Relaxed structures from a DFT study of Nb on Sn's site next to a vacancy of Sn in SnO2 (P42/mnm)

They can include metastable forms and reference structures, such as a clean host or a free molecule. Learned potentials proposed many of the starting structures, and made any amorphous part.

A periodic cell (NbO80Sn38, charge -2, net moment 1 μB), relaxed in HSE06:
119
Lattice="9.5091 -4.7546 -6.3757 -4.7546 -9.5091 6.3757 -9.5091 4.7546 -6.3757" pbc="T T T"
O 0.835 -1.147 -11.336
O 1.483 -3.334 -9.554
O -1.498 -1.513 -9.541
O -3.326 1.491 -9.55
O -3.847 -5.702 -7.965
O 3.836 -3.851 -7.99
Sn -2.363 -2.368 -8.011
Sn 2.383 -2.402 -7.956
O -3.86 -0.916 -7.962
O -5.713 0.931 -7.965
O -0.918 -3.868 -7.948
O 0.98 -0.997 -7.707
Nb -0.006 -0.005 -6.564
O -3.274 -8.083 -6.382
O -1.462 -6.228 -6.353
O 3.296 -6.201 -6.379
Sn 0.001 -4.784 -6.37
Sn -4.758 -4.744 -6.385
Sn 4.744 -4.733 -6.367
O 1.501 -3.375 -6.363
O -3.293 -3.29 -6.398
O 6.155 -3.257 -6.408
O -6.211 -1.453 -6.371
O -1.448 -1.442 -6.374
Sn -4.753 0.003 -6.388
O -8.066 1.464 -6.354
O -3.363 1.505 -6.371
O -5.714 -8.523 -4.899
O -0.898 -8.587 -4.796
O 3.824 -8.583 -4.783
Sn -7.089 -7.163 -4.788
Sn 2.387 -7.127 -4.778
O -3.836 -5.65 -4.798
O 0.937 -5.678 -4.775
O 5.647 -5.66 -4.788
O -5.666 -3.815 -4.779
O -0.9 -3.817 -4.792
O 3.812 -3.823 -4.765
Sn -7.129 -2.381 -4.781
Sn -2.367 -2.384 -4.797
Sn 2.352 -2.36 -4.785
O -8.585 -0.931 -4.778
O -3.823 -0.929 -4.794
O 0.904 -0.915 -4.82
O -5.666 0.88 -4.772
Sn -7.07 2.325 -4.761
Sn -2.415 -7.159 -4.742
Sn 7.166 -7.08 -4.736
O -1.473 -10.963 -3.185
Sn -0.016 -9.494 -3.191
Sn 4.751 -9.523 -3.193
O 6.169 -8.106 -3.195
O -3.226 -8.045 -3.189
O 1.455 -8.044 -3.186
O -6.23 -6.176 -3.176
O -1.416 -6.164 -3.187
O 3.298 -6.2 -3.184
Sn -9.507 -4.761 -3.194
Sn -4.749 -4.768 -3.188
Sn 0.007 -4.746 -3.184
Sn 4.759 -4.733 -3.183
O -8.051 -3.301 -3.189
O -3.294 -3.301 -3.191
O 1.44 -3.279 -3.177
O -10.967 -1.467 -3.193
O -6.203 -1.458 -3.19
O -1.466 -1.462 -3.193
Sn -9.522 0.007 -3.185
Sn -4.724 -0.028 -3.183
Sn -0.002 -0.005 -3.23
O -3.305 1.453 -3.204
Sn 2.365 -11.873 -1.607
O 0.918 -10.428 -1.62
O -0.894 -8.595 -1.571
O 3.827 -8.581 -1.6
Sn -2.398 -7.166 -1.638
Sn -7.139 -7.111 -1.597
Sn 2.381 -7.127 -1.594
O -8.593 -5.662 -1.596
O -3.833 -5.659 -1.58
O 0.943 -5.659 -1.579
O -10.421 -3.836 -1.594
O -5.66 -3.808 -1.599
O -0.909 -3.824 -1.583
Sn -11.884 -2.387 -1.585
Sn -7.127 -2.378 -1.595
Sn -2.377 -2.388 -1.581
Sn 2.347 -2.342 -1.581
O -8.593 -0.947 -1.602
O -3.833 -0.931 -1.582
O 0.891 -0.893 -1.589
O -5.738 -8.52 -1.327
Sn 4.661 -14.169 0.003
O -1.394 -11.018 0.011
O 3.255 -10.898 -0.035
Sn 0.023 -9.535 0.002
O -3.309 -8.082 0.001
O 1.463 -8.056 0.001
O -10.941 -6.23 0.013
O -1.465 -6.233 -0.021
O -6.259 -6.136 0.004
Sn -9.495 -4.759 0.007
Sn -0.017 -4.771 0.005
Sn -4.748 -4.736 0.004
O -8.045 -3.296 0.001
O -3.289 -3.288 0.031
O -1.46 -1.458 -0.017
O 0.945 -10.434 1.603
O -5.664 -8.602 1.551
O -0.917 -8.598 1.586
Sn -7.11 -7.148 1.577
Sn -2.384 -7.145 1.578
O -8.589 -5.685 1.609
O -3.855 -5.71 1.581
O -0.93 -3.865 1.587
O -1.472 -10.951 3.193
O -3.288 -8.062 3.181
O -6.22 -6.201 3.173
O -5.698 -8.561 4.713

A periodic cell (NbO80Sn38, charge -3), relaxed in HSE06:
119
Lattice="9.5091 -4.7546 -6.3757 -4.7546 -9.5091 6.3757 -9.5091 4.7546 -6.3757" pbc="T T T"
Nb -0.001 0 -12.586
O 0.983 -0.991 -11.446
O 1.47 -3.334 -9.583
O -1.508 -1.504 -9.599
O -3.325 1.491 -9.584
O -3.849 -5.704 -7.962
O -0.924 -3.864 -7.959
O 3.802 -3.831 -7.984
Sn -2.328 -2.322 -8.017
Sn 2.333 -2.343 -7.965
O -3.862 -0.912 -7.965
O -5.698 0.923 -7.986
O 0.982 -0.992 -7.836
Sn -0.001 0 -6.489
O -3.305 -8.073 -6.388
O -1.458 -6.226 -6.363
O 3.287 -6.203 -6.381
Sn 0.001 -4.765 -6.375
Sn -4.749 -4.732 -6.385
Sn 4.719 -4.717 -6.376
O -3.301 -3.284 -6.412
O 6.146 -3.245 -6.388
O -6.214 -1.455 -6.378
O -1.479 -1.465 -6.362
Sn -4.764 0.017 -6.384
O -8.015 1.386 -6.387
O 1.503 -3.382 -6.348
O -3.376 1.509 -6.347
O -5.739 -8.519 -5.07
O -0.886 -8.599 -4.81
O 3.83 -8.576 -4.781
Sn -7.137 -7.113 -4.784
Sn 2.377 -7.132 -4.781
O 0.923 -5.688 -4.781
O 5.64 -5.665 -4.81
O -3.825 -5.644 -4.807
O -5.666 -3.808 -4.78
O -0.918 -3.825 -4.79
O 3.807 -3.83 -4.763
Sn -7.132 -2.377 -4.783
Sn -2.386 -2.377 -4.8
Sn 2.353 -2.358 -4.788
O -8.599 -0.947 -4.78
O -3.85 -0.924 -4.78
O 0.912 -0.917 -4.775
O -5.692 0.895 -4.776
Sn -7.128 2.359 -4.784
Sn -2.382 -7.151 -4.75
Sn 7.136 -7.112 -4.75
O -1.43 -11 -3.209
Sn -0.014 -9.52 -3.193
Sn 4.753 -9.52 -3.189
O 1.455 -8.056 -3.191
O 6.167 -8.099 -3.182
O -3.247 -8.005 -3.223
O -6.226 -6.176 -3.207
O -1.414 -6.165 -3.182
O 3.299 -6.208 -3.191
Sn -9.507 -4.763 -3.184
Sn -4.746 -4.771 -3.193
Sn 0 -4.744 -3.189
Sn 4.768 -4.743 -3.193
O -8.052 -3.302 -3.189
O -3.3 -3.295 -3.189
O 1.445 -3.294 -3.186
O -10.965 -1.459 -3.189
O -6.213 -1.453 -3.189
O -1.473 -1.456 -3.188
Sn -9.519 0.016 -3.193
Sn -4.758 0.008 -3.184
Sn -0.001 0 -3.186
O -3.296 1.451 -3.183
Sn 2.402 -11.903 -1.587
O 0.942 -10.432 -1.61
O -0.894 -8.598 -1.589
O 3.817 -8.589 -1.599
Sn -7.088 -7.166 -1.589
Sn -2.428 -7.188 -1.641
Sn 2.377 -7.132 -1.6
O -8.557 -5.679 -1.608
O 0.937 -5.675 -1.599
O -3.832 -5.645 -1.584
O -10.42 -3.843 -1.585
O -5.666 -3.81 -1.604
O -0.907 -3.805 -1.587
Sn -11.886 -2.388 -1.587
Sn -7.132 -2.377 -1.598
Sn -2.379 -2.366 -1.587
Sn 2.351 -2.361 -1.587
O -8.599 -0.945 -1.604
O -3.845 -0.911 -1.585
O 0.904 -0.908 -1.573
O -5.738 -8.517 -1.461
O -1.38 -11.019 0.029
O 3.259 -10.895 -0.011
Sn 0.008 -9.526 -0.008
O 1.459 -8.054 -0.002
O -3.277 -8.044 0.014
O -10.902 -6.264 -0.012
O -1.455 -6.225 -0.036
O -6.259 -6.127 0.028
Sn -9.475 -4.792 -0.001
Sn -0.007 -4.777 -0.009
Sn -4.757 -4.744 0.001
O -8.043 -3.306 -0.005
O -3.298 -3.283 0.012
O -1.451 -1.436 -0.013
O 0.936 -10.405 1.599
O -5.668 -8.592 1.6
O -0.906 -8.585 1.595
Sn -7.109 -7.151 1.588
Sn -2.37 -7.132 1.576
O -8.563 -5.68 1.613
O -3.838 -5.684 1.586
O -0.931 -3.866 1.568
O -1.46 -10.96 3.193
O -3.282 -8.053 3.187
O -6.201 -6.216 3.19
O -5.66 -8.601 4.802

A periodic cell (NbO80Sn38, charge -2, net moment 1 μB), relaxed in DD-r2SCAN (24.3% exact exchange):
119
Lattice="9.4416 -4.7208 -6.343 -4.7208 -9.4416 6.343 -9.4416 4.7208 -6.343" pbc="T T T"
O 0.836 -1.129 -11.264
O 1.475 -3.318 -9.507
O -1.478 -1.499 -9.49
O -3.307 1.48 -9.501
Sn -2.342 -2.351 -7.971
O -3.815 -5.665 -7.925
O -0.912 -3.841 -7.907
O 3.81 -3.826 -7.949
Sn 2.371 -2.39 -7.917
O -3.828 -0.915 -7.921
O -5.671 0.922 -7.924
O 0.979 -0.996 -7.682
Nb -0.004 -0.008 -6.538
O -3.25 -8.031 -6.351
Sn -4.722 -4.711 -6.352
O -3.268 -3.272 -6.366
O 6.109 -3.236 -6.375
Sn -4.716 0 -6.355
O -1.45 -6.185 -6.319
O 3.276 -6.157 -6.346
Sn 0.002 -4.753 -6.337
Sn 4.713 -4.703 -6.335
O 1.49 -3.356 -6.331
O -6.163 -1.443 -6.338
O -1.436 -1.435 -6.339
O -8.006 1.447 -6.321
O -3.338 1.49 -6.338
O -5.677 -8.459 -4.88
O -0.892 -8.525 -4.772
O 3.799 -8.522 -4.758
Sn -7.042 -7.109 -4.762
Sn 2.372 -7.079 -4.754
O -3.806 -5.615 -4.774
O 5.613 -5.625 -4.764
O -5.624 -3.787 -4.754
O -0.894 -3.793 -4.766
Sn -7.077 -2.366 -4.756
Sn -2.349 -2.372 -4.771
Sn 2.339 -2.349 -4.761
O -8.522 -0.93 -4.753
O -3.792 -0.928 -4.769
O 0.904 -0.915 -4.793
Sn -2.401 -7.115 -4.718
Sn 7.124 -7.027 -4.711
O 0.933 -5.643 -4.75
O 3.785 -3.799 -4.741
O -5.623 0.872 -4.747
Sn -7.018 2.304 -4.737
O -1.455 -10.889 -3.17
Sn 4.721 -9.456 -3.176
Sn -0.016 -9.428 -3.175
O -3.204 -7.999 -3.172
O 1.445 -7.992 -3.17
O 6.13 -8.049 -3.179
O 3.279 -6.156 -3.168
O -6.186 -6.127 -3.16
O -1.407 -6.124 -3.172
Sn -9.439 -4.729 -3.177
Sn -4.713 -4.737 -3.171
Sn 0.009 -4.718 -3.168
Sn 4.729 -4.704 -3.167
O -7.993 -3.283 -3.172
O -3.27 -3.283 -3.173
O 1.431 -3.263 -3.161
O -10.885 -1.456 -3.176
O -1.451 -1.452 -3.176
O -6.155 -1.449 -3.173
Sn -9.453 0.006 -3.169
Sn -4.687 -0.031 -3.167
Sn 0.001 -0.008 -3.214
O -3.281 1.439 -3.188
Sn 2.35 -11.79 -1.598
O 0.914 -10.356 -1.613
O -0.888 -8.533 -1.562
O 3.802 -8.519 -1.593
Sn -7.089 -7.061 -1.59
Sn -2.382 -7.12 -1.63
Sn 2.366 -7.08 -1.586
O -8.531 -5.625 -1.587
O -3.801 -5.624 -1.571
O 0.939 -5.626 -1.572
O -10.347 -3.808 -1.586
O -5.618 -3.78 -1.59
O -0.902 -3.799 -1.577
Sn -11.798 -2.372 -1.577
Sn -7.074 -2.364 -1.587
Sn -2.356 -2.374 -1.572
Sn 2.332 -2.331 -1.573
O -8.53 -0.945 -1.594
O -3.8 -0.929 -1.574
O 0.889 -0.892 -1.579
O -5.698 -8.458 -1.334
Sn 4.631 -14.071 0.003
O -1.381 -10.94 0.011
O 3.234 -10.818 -0.035
Sn 0.024 -9.468 0.002
O -3.283 -8.027 0.003
O 1.453 -8.004 0.001
O -10.862 -6.186 0.013
O -1.451 -6.188 -0.022
O -6.209 -6.092 0.003
Sn -9.428 -4.727 0.007
Sn -4.71 -4.704 0.004
Sn -0.014 -4.74 0.005
O -7.987 -3.278 0.001
O -3.263 -3.268 0.032
O -1.439 -1.45 -0.018
O -5.625 -8.539 1.545
O 0.94 -10.362 1.594
O -0.91 -8.536 1.578
Sn -7.059 -7.096 1.569
Sn -2.363 -7.095 1.571
O -3.823 -5.672 1.573
O -8.525 -5.647 1.6
O -0.921 -3.836 1.578
O -1.457 -10.875 3.177
O -3.264 -8.009 3.164
O -6.173 -6.156 3.157
O -5.657 -8.501 4.689

A periodic cell (NbO80Sn38, charge -3), relaxed in DD-r2SCAN (24.3% exact exchange):
119
Lattice="9.4416 -4.7208 -6.343 -4.7208 -9.4416 6.343 -9.4416 4.7208 -6.343" pbc="T T T"
Nb 0 -0.001 -12.513
O 0.98 -0.987 -11.372
O -1.489 -1.488 -9.55
O 1.462 -3.317 -9.532
O -3.307 1.481 -9.534
Sn -2.302 -2.299 -7.975
O -3.817 -5.664 -7.921
O -0.918 -3.834 -7.917
O 3.776 -3.804 -7.942
Sn 2.322 -2.332 -7.924
O -3.829 -0.908 -7.922
O -5.658 0.915 -7.944
O 0.98 -0.99 -7.788
Sn 0 0 -6.451
O -3.28 -8.015 -6.356
Sn -4.712 -4.697 -6.352
O -3.275 -3.261 -6.379
O 6.102 -3.223 -6.354
Sn -4.728 0.014 -6.35
O -7.96 1.372 -6.352
O -1.445 -6.18 -6.329
O 3.266 -6.157 -6.347
Sn 0.001 -4.733 -6.341
Sn 4.688 -4.685 -6.342
O 1.493 -3.363 -6.314
O -1.463 -1.452 -6.324
O -6.167 -1.444 -6.344
O -3.354 1.499 -6.313
O -5.7 -8.455 -5.029
O -0.882 -8.535 -4.785
O 3.804 -8.512 -4.755
Sn -7.088 -7.061 -4.757
Sn 2.361 -7.082 -4.756
O 0.918 -5.652 -4.754
O -3.793 -5.605 -4.783
O 5.604 -5.629 -4.785
O -5.625 -3.779 -4.755
O -0.913 -3.799 -4.763
Sn -7.081 -2.361 -4.758
Sn -2.367 -2.361 -4.774
Sn 2.338 -2.344 -4.763
O -8.537 -0.943 -4.755
O -3.819 -0.92 -4.755
O -5.651 0.888 -4.751
Sn -7.074 2.339 -4.757
Sn -2.367 -7.103 -4.724
Sn 7.089 -7.061 -4.724
O 3.78 -3.803 -4.737
O 0.909 -0.914 -4.748
O -1.413 -10.924 -3.191
Sn -0.015 -9.451 -3.175
Sn 4.722 -9.45 -3.171
O -3.231 -7.955 -3.207
O 1.443 -8 -3.173
O 6.127 -8.039 -3.163
O 3.279 -6.163 -3.174
O -6.182 -6.126 -3.19
O -1.406 -6.125 -3.163
Sn -9.44 -4.729 -3.167
Sn -4.71 -4.738 -3.176
Sn 0 -4.713 -3.171
Sn 4.736 -4.712 -3.175
O -7.995 -3.281 -3.171
O -3.277 -3.275 -3.172
O 1.435 -3.275 -3.169
O -10.884 -1.447 -3.172
O -6.166 -1.441 -3.171
O -1.46 -1.445 -3.17
Sn -9.451 0.016 -3.176
Sn -4.722 0.007 -3.167
Sn 0 -0.001 -3.167
O -3.274 1.44 -3.166
Sn 2.385 -11.815 -1.578
O 0.939 -10.357 -1.601
O -0.891 -8.535 -1.579
O 3.79 -8.526 -1.591
Sn -7.042 -7.111 -1.581
Sn -2.418 -7.144 -1.632
Sn 2.361 -7.082 -1.591
O -8.496 -5.639 -1.599
O -3.802 -5.609 -1.574
O 0.932 -5.638 -1.591
O -10.347 -3.814 -1.576
O -5.624 -3.781 -1.595
O -0.902 -3.779 -1.578
Sn -11.799 -2.37 -1.579
Sn -7.081 -2.361 -1.589
Sn -2.363 -2.352 -1.579
Sn 2.337 -2.348 -1.578
O -8.537 -0.941 -1.595
O -3.815 -0.908 -1.576
O 0.902 -0.907 -1.566
O -5.7 -8.453 -1.445
O -1.366 -10.941 0.03
O 3.24 -10.815 -0.009
Sn 0.008 -9.457 -0.007
O -3.257 -7.991 0.019
O 1.447 -7.999 -0.001
O -10.822 -6.219 -0.011
O -1.444 -6.182 -0.036
O -6.213 -6.08 0.028
Sn -9.408 -4.758 0.001
Sn -4.721 -4.71 0.002
Sn -0.007 -4.745 -0.009
O -7.986 -3.285 -0.004
O -3.275 -3.263 0.014
O -1.44 -1.428 -0.014
O 0.931 -10.331 1.592
O -5.629 -8.529 1.594
O -0.901 -8.522 1.588
Sn -7.058 -7.099 1.581
Sn -2.353 -7.081 1.569
O -8.5 -5.639 1.606
O -3.807 -5.644 1.58
O -0.927 -3.838 1.56
O -1.446 -10.882 3.177
O -3.26 -7.998 3.173
O -6.155 -6.168 3.174
O -5.622 -8.536 4.777

A periodic cell (NbO80Sn38, charge -2, net moment 1 μB), relaxed in r2SCAN:
119
Lattice="9.5192 -4.7596 -6.4013 -4.7596 -9.5192 6.4013 -9.5192 4.7596 -6.4013" pbc="T T T"
O 0.831 -1.153 -11.383
O 1.487 -3.342 -9.592
O -1.487 -1.502 -9.575
O -3.331 1.492 -9.588
O -3.846 -5.71 -7.998
O -0.919 -3.871 -7.98
O 3.842 -3.856 -8.019
Sn -2.363 -2.369 -8.044
Sn 2.389 -2.409 -7.989
O -3.861 -0.917 -7.991
O -5.72 0.93 -7.998
O 0.984 -1.001 -7.755
Nb -0.004 -0.008 -6.593
O -3.276 -8.095 -6.409
O -1.461 -6.237 -6.377
O 3.303 -6.209 -6.404
Sn -4.759 -4.751 -6.41
Sn 0.001 -4.791 -6.396
Sn 4.753 -4.742 -6.392
O 1.504 -3.383 -6.389
O -3.296 -3.296 -6.425
O 6.166 -3.265 -6.43
O -6.215 -1.454 -6.396
O -1.448 -1.445 -6.399
Sn -4.76 0.007 -6.411
O -8.075 1.464 -6.381
O -3.367 1.507 -6.396
O -5.718 -8.554 -4.906
O -0.899 -8.598 -4.813
O 3.829 -8.594 -4.801
Sn -7.091 -7.176 -4.805
Sn -2.419 -7.175 -4.762
Sn 2.391 -7.137 -4.797
Sn 7.185 -7.083 -4.753
O -3.836 -5.662 -4.817
O 0.939 -5.688 -4.793
O 5.659 -5.67 -4.806
O -5.67 -3.82 -4.799
O -0.901 -3.823 -4.81
O 3.817 -3.831 -4.784
Sn -7.135 -2.385 -4.8
Sn -2.37 -2.388 -4.816
Sn 2.357 -2.367 -4.805
O -8.593 -0.935 -4.799
O -3.827 -0.93 -4.813
O 0.908 -0.919 -4.843
O -5.679 0.888 -4.791
Sn -7.088 2.344 -4.778
O -1.465 -10.977 -3.193
Sn -0.011 -9.508 -3.203
Sn 4.761 -9.534 -3.206
O -3.247 -8.065 -3.202
O 1.457 -8.055 -3.198
O 6.181 -8.112 -3.209
O -6.233 -6.184 -3.189
O -1.419 -6.18 -3.201
O 3.306 -6.208 -3.196
Sn -9.513 -4.768 -3.208
Sn -4.752 -4.776 -3.201
Sn 0.007 -4.754 -3.197
Sn 4.767 -4.742 -3.196
O -8.057 -3.308 -3.202
O -3.298 -3.309 -3.205
O 1.443 -3.287 -3.191
O -10.974 -1.469 -3.206
O -6.208 -1.46 -3.203
O -1.467 -1.464 -3.207
Sn -9.529 0.007 -3.198
Sn -4.732 -0.024 -3.198
Sn 0 -0.007 -3.243
O -3.306 1.452 -3.216
Sn 2.376 -11.892 -1.612
O 0.928 -10.442 -1.625
O -0.896 -8.608 -1.577
O 3.832 -8.592 -1.606
Sn -2.402 -7.181 -1.645
Sn -7.146 -7.12 -1.603
Sn 2.387 -7.137 -1.599
O -8.598 -5.669 -1.603
O -3.833 -5.671 -1.587
O 0.948 -5.666 -1.586
O -10.43 -3.841 -1.602
O -5.664 -3.813 -1.605
O -0.912 -3.83 -1.591
Sn -11.894 -2.392 -1.592
Sn -7.132 -2.382 -1.602
Sn -2.382 -2.393 -1.589
Sn 2.354 -2.346 -1.591
O -8.601 -0.951 -1.608
O -3.837 -0.934 -1.591
O 0.898 -0.9 -1.6
O -5.743 -8.53 -1.35
Sn 4.682 -14.201 0.009
O -1.391 -11.033 0.011
O 3.267 -10.917 -0.031
Sn 0.027 -9.549 0.002
O -3.31 -8.094 0.002
O 1.465 -8.067 0.001
O -10.947 -6.237 0.009
O -1.465 -6.242 -0.023
O -6.261 -6.143 0.003
Sn -9.503 -4.766 0.007
Sn -0.019 -4.779 0.005
Sn -4.749 -4.743 0.004
O -8.053 -3.302 0.001
O -3.291 -3.294 0.033
O -1.463 -1.459 -0.021
O 0.954 -10.449 1.609
O -5.668 -8.612 1.555
O -0.915 -8.608 1.591
Sn -7.115 -7.155 1.584
Sn -2.382 -7.154 1.585
O -8.592 -5.692 1.616
O -3.856 -5.72 1.587
O -0.933 -3.87 1.593
O -1.467 -10.965 3.203
O -3.29 -8.074 3.192
O -6.22 -6.21 3.187
O -5.697 -8.576 4.739
